Simulation summary

BaBiO(BO3) (space group Pnma) | HSE06 | volume per atom 16 Å³/atom
Ge2AsTe6 (space group C2/c), (021) facet | r2SCAN+rVV10 (remark: perhaps lowered by a distortion) | surface energy per unit area 0.3 J/m^2
MnCoB (space group Fmmm), (101) surface | r²SCAN | E_vac − EF 4.2 eV
AgGaTe2 (space group I-42d), temperature: 300 | Boltzmann equation in PET-MAD, on a structure that the potential relaxed and DFT didn't | orientationally averaged κph at T = 300 K from the BTE with MLIP force constants 2.35 W/m-K | κL along the highest-κL direction (BTE, MLIP, 300 K) 2.38 W/m-K | lattice thermal conductivity along the least conductive direction at 300 K (BTE, machine-learned potential) 2.29 W/m-K | max-to-min anisotropy ratio of the phonon thermal conductivity at 300 K from BTE calculations with a machine-learned force field 1.04 | directionally averaged lattice thermal conductivity κL of the isotopically pure crystal at 300 K from the phonon BTE with an ML potential 2.37 W/m-K | mean ratio of phonon linewidth to phonon frequency at 300 K from the Boltzmann equation with MLIP force constants 2.24 %; vs experimental value: thermal conductivity 1 W/(m K) (chalcopyrite, 300 K)
Sc4ZrN5 (space group Immm) | r²SCAN | density 4.93 g/cm^3 | energy relative to competing phases 4 meV/atom | cohesive energy (E_coh) 6.74 eV/atom | density of states at the Fermi level 0.14 per eV per atom
Ti3ON (space group Imm2), spin-orbit: if heavy | r²SCAN | α²F-weighted log-average phonon energy from r2SCAN, including any correction for SOC 23.4 meV | clean-limit London penetration depth (r2SCAN, with any spin-orbit correction) 69 nm | ξ0 (clean limit, r2SCAN + any SOC correction) 41 nm | r2SCAN Fermi-surface spread of the superconducting gap Δk, including any spin-orbit correction 54 % | product λ⟨ω²⟩ of EPC constant and mean square phonon frequency in r2SCAN, with any SOC correction 750 meV² | superconducting thermodynamic critical field Bc at T = 0 K 91 mT
Ag2InGaO4 (space group P-3m1) | r²SCAN | lattice thermal conductivity κa at 300 K from r2SCAN BTE calculations 11.18 W/m-K | κph(300 K) parallel to b from the Peierls–Boltzmann equation at the r²SCAN level 11.18 W/m-K | c-axis lattice thermal conductivity at 300 K from the Boltzmann transport equation with r2SCAN 17.65 W/m-K | MFP below which phonons contribute 50% of κ_lat at 300 K (r²SCAN, BTE) 45.9 nm | direction-averaged phonon thermal conductivity of the isotopically pure crystal at 300 K from the Boltzmann transport equation with r2SCAN 13.44 W/m-K | 4-phonon to total scattering rate ratio for heat-carrying modes (phonon BTE, r2SCAN, 300 K) 14.3 %
Y3Ru2Hg (space group P-3m1) | r2SCAN+rVV10 | modulus of rigidity 34 GPa | E 93 GPa
Zn2GeS4 (space group I-42m) | r2SCAN+rVV10 | heat of formation -0.7 eV/atom
MnFeB2 (space group Amm2) | r2SCAN+DMFT at 600 K with a fixed double counting, paramagnetic, with an assumed rate for phonons | DMFT resistivity at 600 K 88 uOhm cm
YInSn (space group Cmcm) | r²SCAN | heat of formation -0.6 eV/atom
LuNbN2 (space group Pnma) | r²SCAN | density 10.17 g/cm^3 | energy relative to competing phases 125 meV/atom | cohesive energy (E_coh) 6.70 eV/atom | density of states at the Fermi level 0.14 per eV per atom
CuAl3As2Se2 (space group P-4m2) | r²SCAN | density 4.22 g/cm^3 | energy relative to competing phases 10 meV/atom | cohesive energy (E_coh) 3.86 eV/atom
CdZn3Se4 (space group I-42m) | r2SCAN+rVV10 | modulus of rigidity 25 GPa | E 66 GPa
Ag2BeSiTe4 (space group I-4) | strained cells' levels (r2SCAN, without spin-orbit coupling) | hole deformation potential 2.1 eV
Sm7Rh3 (space group P6_3mc) | r²SCAN | volume per atom 27 Å³/atom